DFT results

Formula, Space group, Functional, Result
NiCuAl6, P-6m2, DFT (PBE), mean density of states in a window of roughly ±0.2 eV centred on EF 0.495 states/eV per atom
Mn3CuZn4, Cmmm, DFT (PBEsol), mean density of states in a window of roughly ±0.2 eV centred on EF 0.657 states/eV per atom; near-EF spin polarization -50.73 %; maximum local spin moment 2.808 μB